When a Mo4Ti(10-11) slab (No. 166) (11.0 Å thick) is calculated with rev-vdW-DF2 (remark: doubtful: it includes the strain energy of another functional's geometry), the surface energy is 3.53 J/m2.